DFT results

With HSE06 ΔSCF, we obtain for a Ge atom (bonded to 1 Si at 2.41 Å and 2 Ge at 2.45 to 2.52 Å; 2.1 Å from the defect's centre; 6.2 Å into the Si0.5Ge0.5 from the interface) at a Si vacancy (charge -1; spin moment 1 μB; 4.9 Å into the Si0.5Ge0.5 from the interface) in a stack of Si0.5Ge0.5 grown pseudomorphically on Si(001) (remark: atoms' shifts narrowly missed their lab check; one small model of the interface; the mean of any spin-split line) a Ge 2p CLS vs. the mean BE in the defect-free Si0.5Ge0.5 interior of -0.75 eV.